Computed values

According to r²SCAN+rVV10, SrSnSe2 in P4/mmm has an electron effective mass for density of states calculations of 0.25 m₀, a conduction band effective density of states N$_c$ at 300 K of 3.1e+18 cm⁻³, an energy difference between the first and second conduction bands of 0.24 eV, an effective hole mass of 0.058 m₀, an effective hole mass for density of states calculations of 0.078 m₀ and a N$_V$ (300 K) of 5.5e+17 cm⁻³.

At the r²SCAN+U level, Ba1 Fe2 O6 Sr1 in P4/mmm, tetragonal shows a shear modulus μ of 98.0 GPa, a tensile modulus of 243 GPa, a Poisson's ratio ν of 0.24, a theoretical density of 6.03 g/cc, a bulk modulus −V(∂P/∂V) of 157 GPa and a universal anisotropy index A^U of 0.14.

According to r²SCAN+rVV10, Br2 Cu1 S6 in P-1, triclinic has a magnetic moment per atom of 0.0 μ_B/atom.

At the r2SCAN level, Cr3 Se5 Tl1 in C2/m, monoclinic shows a stiffness coefficient c$_{11}$ of 62.6 GPa, a stiffness coefficient c$_{12}$ of 23.0 GPa, a stiffness coefficient c$_{13}$ of 29.1 GPa, a stiffness coefficient c$_{22}$ of 114 GPa, a stiffness coefficient c$_{23}$ of 31.3 GPa and a stiffness coefficient c$_{33}$ of 88.5 GPa.

According to r2SCAN, Au4 Cu4 Ga1 in I4/mmm, tetragonal has an ε$_2$^inter(0.5 eV) of 107, an ε$_2$^inter(0.75 eV) of 48, an ε$_2$^inter(1 eV) of 19, an ε$_2$^inter(1.25 eV) of 12, an ε$_2$^inter(1.5 eV) of 6.1 and an ε$_2$^inter(2 eV) of 5.8.

At the r²SCAN+rVV10 level, Cl10 Cs3 O1 Ta2 in I4/mmm, tetragonal shows a distance to the convex hull of 1 meV atom⁻¹, an atomisation energy per atom of 4.31 eV atom⁻¹, a theoretical density of 3.88 g/cc and an E$_{form}$ (SOC) of -2.124 eV atom⁻¹.

According to r2SCAN, Ir1 Ni12 Zn3 in P4/mmm, tetragonal has a μ_0M_s of 0.44 T and a spin polarization at E$_F$ of -61 %.

At the r²SCAN+U level, F9 Fe10 O11 in Pm, monoclinic shows a conduction-band effective mass along the [101] axis of 1.6 m₀, an electron mass parallel to the b-axis of 16 m₀ and a conduction-band effective mass along the [10−1] axis of 18 m₀.

According to r2SCAN, CaRhBi in Pnma has a bulk modulus B of 79 GPa.

At the r²SCAN+U level, Pb2NiNpO8 in Cmmm shows a Np 6d orbital occupancy per atom of 1.6, a centroid of the occupied Np 6d PDOS (E$_{VBM}$ = 0) of -3.50 eV, a Np 5f orbital occupancy per atom of 3.5, a centroid of the occupied Np 5f PDOS (E$_{VBM}$ = 0) of -1.56 eV, an O 2p orbital occupancy per atom of 4.8 and a centroid of the occupied O 2p PDOS (E$_{VBM}$ = 0) of -2.31 eV.

According to r2SCAN, Cu1 S4 V2 in F-43m, cubic has a spin splitting between the valence band edges of 0.09 eV and an onset of opposite-spin states above the bottom of the conduction band of 0.11 eV.

According to r²SCAN shifted to the HSE06 gap, Ba3 Cd1 O6 Pt1 in R-3c, rhombohedral has a static refractive index n(0) of 2.13, a high-frequency dielectric constant ε$_∞$ of 4.54, an index of refraction n for 589 nm light of 2.19, a zero-frequency electronic birefringence Δn(0) of 0.104, a birefringence Δn at 589 nm of 0.120 and an Abbe value of 25.

At the r2SCAN level, Hf3TaAl2C2 in P3m1 shows a density of states at the Fermi level of 0.31 per eV per atom.

According to r2SCAN, Ac1 F2 O4 Tc1 in P1, triclinic has an enthalpy of formation of -2.8 eV atom⁻¹.

At the r2SCAN level, Al3 La10 Ru1 in P6$_3$/mmc, hexagonal shows an average QTAIM charge of La of 0.63 e, an average QTAIM charge of Ru of -1.97 e and an average QTAIM charge of Al of -1.39 e.

According to r2SCAN, As4 Ba1 Cu6 in I4/mmm, tetragonal has a wavelength of the dip in R(λ) of 520 nm and a reflectivity at the dip of 15 %.